Calculated properties

According to rSCAN, Hf4C3O [Cmmm] (remark: doubtful: it includes the strain energy of another functional's geometry) has an enthalpy of formation of -1.65 eV per atom.
At the HSE06 hybrid DFT level, SnPbSeTe [R3m] (remark: doubtful: it includes the strain energy of another functional's geometry) shows an enthalpy of formation of -0.43 eV per atom.
According to HSE06 hybrid DFT, Pb2HgSSe2 [Cmc21] has an enthalpy of formation of -0.42 eV per atom.
According to DFT-LDA, SnPtS3Se [Pm] (remark: doubtful: it includes the strain energy of another functional's geometry) has an enthalpy of formation of -0.50 eV per atom.
According to PET-OMat-S (machine-learned potential), Re3Ge [I4/mmm] has an enthalpy of formation of 0.39 eV per atom.
At the BEEF-vdW level, WMo5Al2 [P-4m2] (remark: doubtful: it includes the strain energy of another functional's geometry) shows an enthalpy of formation of -0.21 eV per atom.
According to PET-MAD-S 1.6+D3(BJ) (machine-learned potential), CI4 [Fdd2] has an enthalpy of formation of 0.29 eV per atom.
At the optB88-vdW level, Ba2LiAg3Sn4 [P-4m2] (remark: doubtful: it includes the strain energy of another functional's geometry) shows an enthalpy of formation of -0.44 eV per atom.
At the revTPSS level, BSc3N4 [Imm2] shows an enthalpy of formation of -1.19 eV per atom.
According to PET-OMat-S (machine-learned potential), NiRuAl3 [Cmmm] has an enthalpy of formation of -0.57 eV per atom.
According to r2SCAN+D3(BJ), BiSb3P4Te4 [P1] has an enthalpy of formation of 0.10 eV per atom.
According to DFT (PBEsol), Co5Ni3 [Cmmm] has an enthalpy of formation of 0.01 eV per atom.
At the AM05 level, Hf2Al2C3 [C2/m] (remark: doubtful: it includes the strain energy of another functional's geometry) shows an enthalpy of formation of -0.38 eV per atom.
According to DFT-LDA, Hf2Ta6SiGe3 [C2] (remark: doubtful: it includes the strain energy of another functional's geometry) has an enthalpy of formation of -0.47 eV per atom.
According to PET-OMat-S (machine-learned potential), MgZn6S7 [R3m] has an enthalpy of formation of -0.90 eV per atom.
According to DFT (PBEsol), AuAgNi2In [R3m] has an enthalpy of formation of 0.20 eV per atom.
According to DFT-LDA, BaYCu2Pb2 [P-3m1] has an enthalpy of formation of -0.44 eV per atom.
According to r2SCAN meta-GGA, ZrCo2Al [Fm-3m] has an enthalpy of formation of -0.53 eV per atom.
According to SevenNet-l3i5 (machine-learned potential), Pt4AuZn3 [I4/mmm] has an enthalpy of formation of -0.45 eV per atom.
According to HSE06 hybrid DFT, Mn5Ga6 [Immm] (remark: doubtful: it relaxed to a cell whose proportions differ from the given one's by over 8%) has an enthalpy of formation of -0.08 eV per atom.
According to r2SCAN meta-GGA, PdLi8 [I4/mmm] has an enthalpy of formation of -0.12 eV per atom.
According to r2SCAN meta-GGA, IrMn7 [Fm-3m] (remark: doubtful: the cell isn't fully relaxed) has an enthalpy of formation of 0.35 eV per atom.
At the r2SCAN meta-GGA level, Bi2FeScO6 [P4/mmm] shows an enthalpy of formation of -1.71 eV per atom.
At the DFT (PBEsol) level, α-CdSO4 [Pmn21] shows an enthalpy of formation of -1.46 eV per atom. In experiments on it, the formation enthalpy is -926.17 kJ/mol (298 K).